{"formula": "Mg2NbN3", "sg": "C2/c", "xc": "strained cells' levels (r2SCAN, without spin-orbit coupling)", "hole deformation potential [eV]": 2.4}
{"formula": "RbGe", "sg": "I41/acd", "xc": "strained cells' levels (r2SCAN, without spin-orbit coupling)", "hole deformation potential [eV]": 0.9}
{"formula": "AlTe", "sg": "P63/mmc", "xc": "strained cells' levels (r2SCAN, without spin-orbit coupling)", "hole deformation potential [eV]": 3.9}
{"formula": "LaCdAsO", "sg": "P4/nmm", "xc": "strained cells' levels (r2SCAN, without spin-orbit coupling)", "hole deformation potential [eV]": 3.7}
{"formula": "zinc-blende InP", "xc": "strained cells' levels (r2SCAN, without spin-orbit coupling)", "hole deformation potential [eV]": 1.9}
{"formula": "NaSn", "sg": "I41/acd", "xc": "strained cells' levels (r2SCAN, without spin-orbit coupling)", "hole deformation potential [eV]": 1.1}
{"formula": "Ba3In4O9", "sg": "R32", "xc": "strained cells' levels (r2SCAN, without spin-orbit coupling)", "hole deformation potential [eV]": 1.4}
{"formula": "Y3ScO6", "sg": "R-3", "xc": "strained cells' levels (r2SCAN, without spin-orbit coupling)", "hole deformation potential [eV]": 2.5}